Computed values

F6HgRe in R-3 | DFT-PBEsol (remark: doubtful) | mean atomic volume: 18.9 Å3/atom
CuFeGa2Rh4 in P4/mmm | MGGAC | total magnetic moment per atom: 0.62 μB/atom
dicalcium nitride in R-3m | vdW-DF3-opt2 | min. optical phonon freq. at Γ (imag. as negative): 170.3 1/cm
Al7As3Bi4 in R3m, same cell size and shape as Al7As3Sb4 | DFT-r2SCAN | calculated minimum direct energy gap: 0.178 eV
In2SeTe in Fmmm, biaxially strained by -2.25% in the (010) plane | DFT-r2SCAN | largest Se–ligand distance in the first coordination shell: 2.618 Å | ε_⊥ (normal to the (010) plane): 1.765 %
Ba2HgNPt in P4/mmm | r2SCAN+SOC | ΔH_f: -0.68 eV per atom
IrSbTe in P21/c | DFT-PBEsol | ΔH_f: -0.42 eV per atom
Nb2Co3Ge in P63/mmc | DFT-r2SCAN (remark: doubtful: it includes the strain energy of another functional's geometry) | ΔH_f: -0.23 eV per atom